Within r²SCAN+rVV10, the etch step F2(g) → F (on a further Si) + F (on the site's own Sn and its neighbour Si), with the surface's Sn-Si parted (the first reaction of F2 near the Sn-Si back bond of (*Si)2(*SiF)SnF; Sn in place of the reacting Si atom) on Si(100)-(2×1), with one F on each dimer atom (1.18 nm² cell) is found to have a zero-point energy correction to the adsorption energy prior to reaction of 0.03 eV and a ΔE_ZPE for forming the product from the separated reactants of 0.06 eV. one carbon atom introduced into the amorphous Ru37Ta37N26 structure (averaged over supercells, most stable site in each) was studied in r2SCAN (remark: a learned potential made the glass), where its distance from C to the nearest host atom equals 2.06 Å and its number of nearest neighbors of C equals 6.